We ran r²SCAN on Ag4Au5 (I4/mmm) and found that its shear modulus is 25.5 GPa, its modulus of elasticity in tension is 71.7 GPa, its Poisson's ratio σ is 0.41, its mass density is 15 g cm⁻³, its inverse volume compressibility is 131 GPa and its universal elastic anisotropy index is 1.1.

We ran r²SCAN+rVV10 on SrCaLa2Te4 (P2/m) and found that its Drude plasma frequency is 3.44 eV, its square root of the mean-square Fermi velocity is 5.65 ×10⁵ m/s, its electrical resistivity times electron MFP is 24.5 ×10⁻¹⁶ Ω m², its ωp,min is 2.97 eV, its maximum Drude plasma frequency is 3.70 eV and its figure of merit ρλ along the optimal transport axis is 21.5 ×10⁻¹⁶ Ω m².

When La3Mg2TaO9 (P2_1/c) is calculated with r²SCAN, the binding energy per atom relative to free atoms (SOC included) is 6.67 eV atom⁻¹.

We ran r²SCAN+rVV10 on LiPaCl6 (C2/m) and found that its B0 is 16 GPa.